Formula  Case  Method  Remark  EB (bound if positive) relative to 2 separate interstitial F atoms at 5.8 Å in a-In2O3, for EF = E_VBM(a-In2O3) [eV]  Binding energy (positive if bound) relative to 2 separate atoms of interstitial F 5.8 Å into the amorphous In2O3, Fermi level at mid-gap of amorphous In2O3 [eV]
an O vacancy with added 2 F near the interface of amorphous HfO2 on amorphous In2O3  0.6 Å into the amorphous In2O3 from interface 1  hybrid DFT (HSE06)  one site in one model; a lower state of another sort isn't counted; a lower structure may be missing; not checked against measurements  3.80  1.98